1. In₂Y₃N₅ [R3̄m, no. 166]: GGA-PBE D_calc 6.705 g/cc, avg. NN distance r_NN 2.407 Å, unit-cell edge length a 3.450 Å, c lattice constant 40.83 Å, average nearest-neighbor distance at the 6-coordinate Y site 2.418 Å